Compound, Space group, System, Functional, Remark, Result
FeIrMn₂, No. 225, +1% uniaxial strain along [001], PBEsol, -, DOS within ~0.2 eV of EF 0.955 states/eV per atom; mean magnitude of the group velocity on the Fermi surface 2.940 10⁵ m/s; spin polarization near the Fermi level 80.55 %; highest spin moment of any atom 2.696 Bohr magnetons
VS2, P-3m1, -, LDA, -, DOS within ~0.2 eV of EF 0.686 states/eV per atom; mean magnitude of the group velocity on the Fermi surface 3.421 10⁵ m/s
LuLaTe₆, -, two-dimensional (2D) nanosheet, vdW-DF-C09, doubtful, DOS within ~0.2 eV of EF 0.271 states/eV per atom
Ir₂Cu₃Al₃, No. 187, -, PBE, -, DOS within ~0.2 eV of EF 0.420 states/eV per atom
VCl, No. 225, -, PBEsol, not the ground state, DOS within ~0.2 eV of EF 1.236 states/eV per atom; mean magnitude of the group velocity on the Fermi surface 3.250 10⁵ m/s; spin polarization near the Fermi level 68.10 %; elastic constant C11 105.0 GPa; elastic constant C12 13.49 GPa; elastic constant C44 -19.24 GPa
DyNiSb, No. 216, -, PBE+U, -, DOS within ~0.2 eV of EF 2.511 states/eV per atom; mean magnitude of the group velocity on the Fermi surface 0.368 10⁵ m/s; spin polarization near the Fermi level -95.03 %; highest spin moment of any atom 4.875 Bohr magnetons
IrPt₂NiSi₄, No. 6, -3% biaxial strain in the (100) plane, PBEsol, -, DOS within ~0.2 eV of EF 0.243 states/eV per atom; strain energy Es 26.72 meV/atom; half-trace of the in-plane stress tensor (compression negative) -10.41 GPa
Pb2Si3C3Sn2, R3m, -, LDA, -, DOS within ~0.2 eV of EF 0.345 states/eV per atom